hydroxylated α-cristobalite SiO2(101) (single silanols, 4.9 OH/nm²), band of the Si-O stretch of O bonded to Hf and Si (mixed with the Hf-O stretch of O bonded to Hf and Si; one mode per cell) at the reacting site before the step Hf-O-H* + ZnEt2 → Hf-O-ZnEt* + C2H6 (earlier: HfCl4 binds at O-H and loses Cl as HCl, then H2O replaces the grafted group's Cl with OH, releasing HCl (three times)), 1.6 nm² cell / r2SCAN+rVV10 / d_avg of the bonds involved in the stretching mode: 1.608 angstrom / axial component of the bond's Cartesian interatomic force constant: 26.6 eV/Å² / weight of the assigned motion in the band: 49 %
hydroxylated α-Al2O3(0001), with 15.3 bridging OH per nm², band of the O-H stretch of OH bonded to two Al (the lower in wavenumber of 2 such; one mode per cell) at the reacting site before the step O-H* + RuCp2 → O-Ru(C5H5)* + CpH, 1.4 nm² cell / rev-vdW-DF2 / d_avg of the bonds involved in the stretching mode: 0.972 angstrom
clean Si(001)-2×1, band of the symmetric Si-Cl stretch of Cl bonded to Si (mixed with the Ge-Si stretch of Si bonded to three Cl and Ge; one mode per cell) at the reacting site after the step SiHCl3(g) → SiCl3* + H* (at the two atoms of one dimer (bare Ge and bare Ge)), 2.4 nm² cell / DFT-PBEsol (remark: the product may have lower forms) / d_avg of the bonds involved in the stretching mode: 2.057 angstrom
half a monolayer of O in threefold-hollow sites on W(110), 2×1, band of the C-H stretch of CH3 bonded to N (mixed with the symmetric C-H stretch of CH3 bonded to Si; the higher in wavenumber of 2 such; one mode per cell) at the reacting site after the step SiMe3(NMe2) → SiMe3* + NMe2*, 1.1 nm² cell / DFT-PBEsol (remark: the product may have lower forms) / d_avg of the bonds involved in the stretching mode: 1.108 angstrom
bare Rh(111), band of the Mo-Cl stretch of Cl bonded to Mo (one mode per cell) at the reacting site before the step MoO2Cl* → MoO2* + Cl* (earlier: MoO2Cl2 dissociates at its bond to Cl), 1.0 nm² cell / DFT-PBEsol / d_avg of the bonds involved in the stretching mode: 2.252 angstrom
amorphous InGaZnO4 with 6.9 OH/nm², band of the Ga-O stretch of O bonded to Ga and Si (mixed with the antisymmetric Si-Cl stretch of Cl bonded to Si; one mode per cell) at the reacting site before the step O-Si(SiCl3)Cl2* + H2O → O-Si(SiCl3)Cl(OH)* + HCl (earlier: Si2Cl6 binds at O-H and loses Cl as HCl; SiCl3 = trichlorosilyl), 1.2 nm² cell / DFT-PBEsol (remark: one small patch, and a learned potential made the glass) / d_avg of the bonds involved in the stretching mode: 1.809 angstrom
hydroxylated bixbyite-type In2O3(111) (3.4 bridging OH nm⁻²), band of the Hf-O stretch of OH bonded to Hf and In (mixed with the In-O stretch of OH bonded to Hf and In; one mode per cell) at the reacting site after the step O-H* + HfCl4 → O-HfCl3* + HCl, 1.8 nm² cell / rev-vdW-DF2 (remark: the product may have lower forms) / d_avg of the bonds involved in the stretching mode: 2.143 angstrom
bare Ru(0001) surface, band of the C-O stretch of O bonded to C and Ru (the higher in wavenumber of 2 such; one mode per cell) at the reacting site after the step W(CO)6 → W(CO)5* + CO*, 1.0 nm² cell / rev-vdW-DF2 (remark: the product may have lower forms) / d_avg of the bonds involved in the stretching mode: 1.230 angstrom
β-Si3N4(0001) (NH2: 6.0 nm⁻², NH: 6.0 nm⁻²), band of the Si-N stretch of NH2 bonded to Si (2 modes per cell) at the reacting site before the step N-H* + SiMe3Cl → N-SiMe3* + HCl, 1.5 nm² cell / rev-vdW-DF2 / d_avg of the bonds involved in the stretching mode: 1.741 angstrom
bare Ir(111) surface, band of the antisymmetric Mo-F stretch of F bonded to Mo (the lower in wavenumber of 2 such; one mode per cell) at the reacting site after the step MoF6 → MoF5* + F*, 1.0 nm² cell / rev-vdW-DF2 (remark: the product may have lower forms) / d_avg of the bonds involved in the stretching mode: 1.849 angstrom
hydroxylated hexagonal La2O3(0001), with 10.0 OH per nm², band of the Hf-O stretch of OH bonded to Hf and two La (mixed with the skeletal bend at La bonded to eight O; one mode per cell) at the reacting site before the step O-HfCl3* + H2O → O-HfCl2(OH)* + HCl (earlier: HfCl4 binds at O-H and loses Cl as HCl), 1.2 nm² cell / r2SCAN+rVV10 (remark: one of several forms of this termination) / d_avg of the bonds involved in the stretching mode: 2.106 angstrom / axial component of the bond's Cartesian interatomic force constant: 6.9 eV/Å² / weight of the assigned motion in the band: 39 %
bare Mo(110) surface, band of the C-H stretch of CH3 bonded to N (the higher in wavenumber of 2 such; 2 modes per cell) at the reacting site before the step NMe2* + H* → HNMe2 (earlier: HNMe2 dissociates at a bond to H), 1.1 nm² cell / DFT-PBEsol / d_avg of the bonds involved in the stretching mode: 1.110 angstrom
4H-SiC(0001) slab with one H adsorbed on every first-layer Si atom, band of the antisymmetric N-C stretch of CH3 bonded to N (mixed with the rock of CH3 bonded to N; 2 modes per cell) at the reacting site after the step Si-H* + Hf(NMe2)4 → Si-Hf(NMe2)3* + HNMe2, 1.0 nm² cell / r2SCAN+rVV10 (remark: the product may have lower forms) / d_avg of the bonds involved in the stretching mode: 1.452 angstrom / axial component of the bond's Cartesian interatomic force constant: 19.7 eV/Å² / weight of the assigned motion in the band: 69 %
hydroxylated m-HfO2(-111) with 2.3 terminal and 2.3 bridging OH groups per nm², band of the Hf-O stretch of OH bonded to two Hf (mixed with the bend of OH bonded to two Hf; the higher in wavenumber of 2 such; one mode per cell) at the reacting site after the step O-H* + HfBr4 → O-HfBr3* + HBr, 1.3 nm² cell / DFT-PBEsol (remark: the product may have lower forms) / d_avg of the bonds involved in the stretching mode: 2.047 angstrom
bare Cu(100) surface, band of the Mo-O stretch of O bonded to two Cu and Mo (one mode per cell) at the reacting site after the step MoO2Cl2 → MoO2Cl* + Cl*, 1.0 nm² cell / r2SCAN+rVV10 (remark: the product may have lower forms) / d_avg of the bonds involved in the stretching mode: 1.790 angstrom / axial component of the bond's Cartesian interatomic force constant: 26.2 eV/Å²
AlN(10-10) passivated with one NH2 group on every outermost Al and one H atom on every outermost N, band of the N-H stretch of hydrogen-bonded NH2 bonded to Al (one mode per cell) at the reacting site before the step N-H* + N-Hf(NH2)3* → (N)2Hf(NH2)2* + NH3 (earlier: HfCl4 binds at N-H and loses Cl as HCl, then NH3 replaces the grafted group's Cl with NH2, releasing HCl (three times)), 0.9 nm² cell / DFT-PBEsol (remark: another conformer than in r2SCAN+rVV10) / d_avg of the bonds involved in the stretching mode: 1.031 angstrom